DFT results

H atom transfer from adsorbed CHCHCHC to the Si-terminated NbSi$_{2}$(10-12) surface, leaving CCHCHC* / optB88-vdW//rev-vdW-DF2 (remark: the same calculation in rev-vdW-DF2 missed its lab check) / E$_{TS}$ − E$_{IS}$, with the adsorbed reactant as initial state 0.86 eV
CH$_{2}$N* dissociation to CH$_{2}$* + N* over Si-terminated TiSi(210) (lattice constants b < c < a) / RPBE//rev-vdW-DF2 / E$_{TS}$ − E$_{IS}$, with the adsorbed reactant as initial state 1.59 eV
Cl loss from SiH$_{2}$Cl$_{2}$* to form SiH$_{2}$Cl* and Cl* on the Si-terminated (111) facet of C54-type TiSi$_{2}$ already bearing 8.8 Br adatoms per nm², in-plane cell area 1.36 nm² / rev-vdW-DF2 (remark: this method missed its lab check on clean surfaces' barriers; the surface itself rearranges; the layer rearranges into a lower form than its reference; the layer has a lower arrangement that the search missed; counts from the reactant's rearranged layer; the top may be too high, as its layer is in a higher form than the reactant's; the search may have missed a lower arrangement of the layer; may include a further rebuilding of the surface; the layer is metastable; only an estimate, as no saddle converged) / E$_{TS}$ − E$_{IS}$, with the adsorbed reactant as initial state 2.85 eV
the reaction SiH2OH* → SiHOH* + H* on Si-terminated tetragonal MoSi2(112) / rev-vdW-DF2 (remark: this method missed its lab check; the barrier may be too low, as DFT didn't follow the whole path) / E$_{TS}$ − E$_{IS}$, with the adsorbed reactant as initial state 0.68 eV
B2* dissociation to 2 B* on Mo(321) / rev-vdW-DF2 (remark: this method missed its lab check) / E$_{TS}$ − E$_{IS}$, with the adsorbed reactant as initial state 1.08 eV
reaction Co(CO)* → Co* + CO* on Co/Si-terminated CoSi(100) precovered with 9.4 SiCl per nm², in-plane cell area 1.17 nm² / rev-vdW-DF2 (remark: this method missed its lab check on clean surfaces' barriers; the layer rearranges into a higher form than its reference, and a lower one may exist; the barrier may be too high, as the path starts above the reactants' lowest state) / E$_{TS}$ − E$_{IS}$, with the adsorbed reactant as initial state 1.66 eV / reverse activation barrier from the separately adsorbed products 1.45 eV
reaction Ni(dmap)* → Ni* + dmap* on Al/Ni-terminated NiAl(110), dmap: 1-dimethylamino-2-propoxide / optB88-vdW//rev-vdW-DF2 (remark: the same calculation in rev-vdW-DF2 missed its lab check) / E$_{TS}$ − E$_{IS}$, with the adsorbed reactant as initial state 0.81 eV
H atom transfer from adsorbed CH$_{2}$CHC to the Al-terminated RuAl(100) surface, leaving CHCHC* / optB88-vdW//rev-vdW-DF2 (remark: the same calculation in rev-vdW-DF2 missed its lab check) / E$_{TS}$ − E$_{IS}$, with the adsorbed reactant as initial state 1.30 eV
CCN(ads) → CN(ads) + C(ads) on mixed-terminated (Ni/Si) NiSi(111) / rev-vdW-DF2 (remark: this method missed its lab check) / E$_{TS}$ − E$_{IS}$, with the adsorbed reactant as initial state 2.10 eV
reaction RuO(dmbd)* → RuO* + dmbd* on Ru(10-15), dmbd: 2,3-dimethylbutadiene / RPBE//rev-vdW-DF2 / E$_{TS}$ − E$_{IS}$, with the adsorbed reactant as initial state 0.28 eV
dissociation of SiI$_{2}$OC(CH$_{3}$)(CHC(CH$_{3}$)(O))* into acac* and SiI$_{2}$* on Si-terminated PtSi(011) (b < a < c setting), acac: acetylacetonate / optB88-vdW//rev-vdW-DF2 (remark: the same calculation in rev-vdW-DF2 missed its lab check; a much lower path may exist) / E$_{TS}$ − E$_{IS}$, with the adsorbed reactant as initial state 1.61 eV
decomposition of chemisorbed or physisorbed CH$_{2}$C to surface-bound CHC and H on N/Ti-terminated TiN(100) / RPBE//rev-vdW-DF2 / E$_{TS}$ − E$_{IS}$, with the adsorbed reactant as initial state 1.40 eV
reaction Rh(MeCp)* → Rh(cyclo[C(CH2)CHCHCHCH])* + H* on Rh(111) / optB88-vdW//rev-vdW-DF2 (remark: the same calculation in rev-vdW-DF2 missed its lab check) / E$_{TS}$ − E$_{IS}$, with the adsorbed reactant as initial state 0.95 eV
CH$_{3}$CH(CH$_{2}$)OH* → CH$_{3}$C(CH$_{2}$)OH* + H* on Cu(111) / rev-vdW-DF2 (remark: this method missed its lab check) / E$_{TS}$ − E$_{IS}$, with the adsorbed reactant as initial state 0.79 eV
the reaction CHNH* → CNH* + H* on Al/Co-terminated CoAl(110) / RPBE//rev-vdW-DF2 / E$_{TS}$ − E$_{IS}$, with the adsorbed reactant as initial state 1.04 eV
Br atom transfer from adsorbed AlBrI$_{2}$ to the Al-terminated Al$_{3}$Ta(110) surface, leaving AlI$_{2}$* / r2SCAN+rVV10//rev-vdW-DF2 (remark: the same calculation in rev-vdW-DF2 missed its lab check) / E$_{TS}$ − E$_{IS}$, with the adsorbed reactant as initial state 0.43 eV / E$_{a}$,app (from the gas-phase reactant) -2.26 eV